First-principles data

LaZnAsN [P63mc, hexagonal], neutral N antisite on the As site, periodic cell with 32 atoms / WC / DOS near E_F (about ±0.4 eV): 0.711 states/eV per atom
YZnSn [P63/mmc, hexagonal], Lu replacing Y (next to 6 Zn), 1/12 substitution / r2SCAN+D3(BJ)-ATM+SOC (remark: doubtful: it includes the strain energy of another functional's geometry) / energy of substitution: 0.39 eV
rhombohedral BaBiO3 [R-3], (11-20) surface, 9.3 Å film / HSE06 / E_vac − E_VBM: 5.54 eV
HfS3 [P21/m, monoclinic], Re replacing Hf, 1/8 substitution / TM / computed energy separation between the highest filled and lowest empty states: 0.000 eV
Li2PdBr6 [P-31m, trigonal], isolated sheet, 1 ML / rVV10 / computed E_g (direct): 1.238 eV
Au5Ga2SnPb [Cm, monoclinic] / PET-MAD-S 1.6 (machine-learned potential) / S-wave velocity of the polycrystalline material: 1.128 km/s / Debye characteristic temperature from elastic data: 138.1 K
InTaO3 [C2/m, monoclinic], (1 1 0) surface plane, slab thickness = 12.5 Å / PBEsol / conduction band minimum below the vacuum level: 3.86 eV
FePt2Ga [I4/mmm, tetragonal], (1 0 0) surface plane, slab thickness = 7.8 Å / LDA (remark: doubtful: it includes the strain energy of another functional's geometry) / surface energy γ: 2.20 J/m2
PdCu4Zn5 [P4/mmm, tetragonal], (1 1 0) surface plane, slab thickness = 8.3 Å / PBEsol (remark: doubtful: the cells may differ in a second way, such as a distortion that only some of them made, so their differences needn't come from the stated change) / surface energy γ: 1.40 J/m2
Sc2MnFeCGe2 [Cm, monoclinic], (0 1 0) surface plane, slab thickness = 3.7 Å / r2SCAN (remark: doubtful: this method may have relaxed the cell to another structure than the given one) / work function Φ: 4.48 eV
TiNbAl2 [P4/mmm, tetragonal] / HISS / computed E_gap: 0.00 eV
Co [P6/mmm], (0001) surface, 6.4 Å film / LDA / net magnetic moment μ: 1.66 μB per atom
Ta4InC3 [P63/mmc, hexagonal], Pb replacing In, with 25% lead / r2SCAN-L / DOS near E_F (about ±0.4 eV): 0.308 states/eV per atom
BaSbGaS4 [P21/m, monoclinic], neutral S vacancy defect (site 3 of 3), 28-site supercell, all Δμ = 0 relative to the elemental phases / N12 (remark: doubtful: it includes the strain energy of another functional's geometry) / defect formation enthalpy ΔH_f: 1.52 eV
ordered K0.2Na0.8I [Immm, orthorhombic], (1 0 0) surface plane, slab thickness = 4.6 Å / TASK / E_vac − E_VBM: 6.11 eV
GaAlSeS [P-3m1, trigonal] / r2SCAN+D3(BJ) / formation energy per atom: -0.82 eV atom⁻¹
Cs2IrClBr5 [I4mm, tetragonal], (1 0 0) surface plane, slab thickness = 14.7 Å / r2SCAN+D3(BJ)-ATM / E_vac − E_VBM: 6.13 eV
NiB [I41/amd, tetragonal], (1 1 0) surface plane, slab thickness = 5.2 Å / PBEsol / DOS near E_F (about ±0.2 eV): 0.453 states/eV per atom
Cu2CdSnSTe3 [Cm, monoclinic], Bi replacing Te (site 2 of 2), 1/12 substitution / LDA (remark: doubtful: it includes the strain energy of another functional's geometry) / energy of substitution: 1.14 eV
Co2Al5 [R-3m, rhombohedral] / r2SCAN / DOS near E_F (about ±0.2 eV): 0.455 states/eV per atom / spin polarization P close to the Fermi level: -37.38 % / largest local magnetic moment (spin contribution): 0.961 Bohr magnetons
Ga8P3As4Sb [Pm], Se substituting for As (site 2 of 4), 1 in 8 / HSE06 (remark: doubtful: it includes the strain energy of another functional's geometry) / energy of substitution: 0.71 eV
6H-BaTiO3, Ag replacing Ti (site 1 of 2), 1/6 substitution / vdW-DF-C09 / total spin magnetic moment of the cell: 1 Bohr magnetons / largest local magnetic moment (spin contribution): 0.319 Bohr magnetons
Sc2AsTe [P63/mmc] / PBEsol / DOS near E_F (about ±0.4 eV): 0.451 states/eV per atom
YIrZn [Cmcm, orthorhombic], neutral Zn antisite on the Ir site, periodic cell with 36 atoms / r2SCAN / DOS near E_F (about ±0.4 eV): 0.454 states/eV per atom